According to rev-vdW-DF2, monoclinic LiH₃O₂ (C2/m) has an electron effective mass of 0.56 m_e.

At the DFT (PBEsol) level, orthorhombic nickel molybdate (Cmcm) shows an electron effective mass of 1.99 m_e.

According to N12-SX, cubic CuMgP (F4̄3m) has an electron effective mass of 0.40 m_e.

At the r²SCAN+SOC level, orthorhombic AlInBP₃ (Pmn2₁) shows an electron effective mass of 0.37 m_e.

According to r²SCAN+D3(BJ), InGaSTe (R3m) has an electron effective mass of 0.15 m_e.

At the OFR2 level, monoclinic ScYC₃N₆ (Cm) shows an electron effective mass of 0.88 m_e.

According to r2SCAN meta-GGA, stishovite (SiO2) (P42/mnm) has an electron effective mass of 0.44 m_e. As measured, SiO2 (amorphous) has an electron mass of 0.5 m_e (film, tunnelling effective mass, thermally grown thin oxide, Fowler-Nordheim tunnelling).

At the HISS level, orthorhombic Ag₂BaSiSe₂Te₂ (Fmm2) (remark: doubtful) shows an electron effective mass of 0.19 m_e.

At the DFT (PBEsol) level, K2SiH6 (P-3m1) shows an electron effective mass of 0.43 m_e.

According to DFT (PBEsol), CdBiS2Cl (C2/m) has an electron effective mass of 0.36 m_e.

At the r²SCAN+D3(BJ)-ATM level, a 2D form of monoclinic Sn₄ZrS₁₀ (C2/m) (2L) (remark: doubtful) shows an electron effective mass of 1.25 m_e.

At the SCAN level, triclinic YNa₂KBr₅Cl (P1) (remark: doubtful) shows an electron effective mass of 4.01 m_e.

According to HSEsol, tetragonal SnPb₄Te₅ (I4/mmm) has an electron effective mass of 0.14 m_e.

At the DFT (PBEsol) level, trigonal FeMgRbCsH₆ (P3m1) (remark: doubtful) shows an electron effective mass of 1.08 m_e.

At the TASK level, InBiTe2 (R3m) (remark: doubtful) shows an electron effective mass of 0.25 m_e.

At the HSE06+D3 level, a 2D form of monoclinic Sb₂STe₂ (Pm) (number of layers: 1) shows an electron effective mass of 0.14 m_e.

According to r2SCAN meta-GGA, orthorhombic VCu₃S₂Te₂ (Cmm2) has an electron effective mass of 1.42 m_e.

According to r²SCAN+rVV10, monoclinic SnSSe (C2/c) (remark: doubtful) has an electron effective mass of 0.41 m_e.

At the DFT-LDA level, monoclinic zinc tantalate (C2/m) shows an electron effective mass of 0.88 m_e.

At the r²SCAN+D3(BJ) level, monoclinic SnGeS₂Se₂ (Cm) (remark: doubtful: differences from other cells or methods may come from unequal k-meshes, smearings or other settings) shows an electron effective mass of 0.39 m_e.

At the HSE06+D3(BJ) level, a 2D form of monoclinic ordered HfS₀.₅Se₁.₅ (P2₁/m) (number of layers: 1) (remark: doubtful) shows an electron effective mass of 0.36 m_e.

According to r2SCAN meta-GGA, tetragonal RhCs₄O₄ (I4/m) (remark: not the ground state; doubtful) has an electron effective mass of 2.94 m_e.

At the DFT (PBEsol) level, trigonal Cd₃MgSe₃Te (P3m1) shows an electron effective mass of 0.08 m_e.

According to DFT (PBEsol), Sr2In3GaS8 (P222) has an electron effective mass of 0.38 m_e.